Simulation summary

- O2(ads) → 2 O(ads) on Ir(111) with 7.8 preadsorbed Cl atoms per nm², A = 1.03 nm²: harmonic transition-state theory on rev-vdW-DF2 (remark: this method missed its lab check on clean surfaces' barriers; the layer rearranges into a higher form than its reference, and a lower one may exist; the search may have missed a lower arrangement of the layer) log10 of the forward rate constant in s⁻¹ at 200 °C 11.6, log10 of the forward rate constant in s⁻¹ at 300 °C 11.9, log10 of the forward rate constant in s⁻¹ at 400 °C 12.1, log₁₀(k_−1/s⁻¹), reverse step, per site with θ = 1 for each reacting adsorbate, T = 300 °C 1.5